LAK on r2SCAN geometries predicts that an O atom (bonded to 3 Ga; to 1 In and 3 Ga without the defect; 2.79 Å from the defect) at an O vacancy (charge +2; the missing O was bonded to 1 In, 1 Ga and 1 Zn; nearest metals Ga at 2.3 Å, In at 2.5 Å, Zn at 2.7 Å, Ga at 2.7 Å and Ga at 3.2 Å) in glassy InGaZnO4 (remark: such values missed their lab check; a learned potential made the glass) has a quadrupole coupling C_Q of ¹⁷O of 3.55 MHz.